crystal  case  method  shortest bond from adsorbate Ir to surface P [Å]  shortest bond from adsorbate Ir to surface Si [Å]  shortest bond from adsorbate Ir to surface Ir [Å]  Ir-P bond length within the adsorbate [Å]  longest F-P bond length within the adsorbate [Å]
Ir(PF3) adsorbed on Si-terminated IrSi(011) (axes b < a < c) precovered with 10.2 P per nm²  1.57 nm² cell  rev-vdW-DF2  2.27  2.44  2.85  2.18  1.59